DFT results

compound, case, functional, remark, "energy of the transition state relative to the neutral dangling bond alone, H2 in the gas and a hole at the valence edge of Al0.25Ga0.75N [eV]"
near-interface N dangling bond back-bonded to two Si for Si3N4 on polar Al0.25Ga0.75N faces, "3.3 Å into the amorphous Si3N4 from interface 2, the N face, (000-1), of Al0.25Ga0.75N against Si3N4, total charge +1, reaction: N-H + H on an anion → bare N + H2", DFT-r2SCAN, one path at one site in one model; a lower spin state wasn't relaxed; not checked against measurements, 0.36
near-interface N dangling bond back-bonded to three Ga for SiO2 on polar Al0.25Ga0.75N faces, "0.9 Å into the Al0.25Ga0.75N from interface 2, the N face, (000-1), of Al0.25Ga0.75N against SiO2, total charge +1, reaction: N-H + H on an anion → bare N + H2", DFT-HSE06, one path at one site in one model; a lower spin state wasn't relaxed; not checked against measurements, 0.34
•N≡Ga3 center near the interface of Al2O3 on Al0.25Ga0.75N(0001), "1.0 Å into the Al0.25Ga0.75N from interface 2, the N face, (000-1), of Al0.25Ga0.75N against Al2O3, total charge +1, reaction: among the atoms of N-H + H on an anion, a step that breaks N-H and O-H and forms N-H and O-H", HISS, "one path at one site in one model; a more direct path may be much lower; a higher saddle may be missing; more than one step, with one saddle converged; not checked against measurements", -2.35